Simulation summary

At the SevenNet-0 (machine-learned potential) level, TiZrNi in I4mm (remark: without LO-TO splitting) shows a highest zone-center phonon frequency of 204 cm⁻¹.
At the PET-OMat-S (machine-learned potential) level, D022 Pd₃In (remark: without LO-TO splitting) shows a highest zone-center phonon frequency of 190 cm⁻¹.
According to HSE06 hybrid DFT, Y₂RhGe in Amm2 (remark: without LO-TO splitting) has a highest zone-center phonon frequency of 208 cm⁻¹.
According to BLYP, Ca₂LaS₃ in P3̄m1 (remark: without LO-TO splitting) has a highest zone-center phonon frequency of 283 cm⁻¹.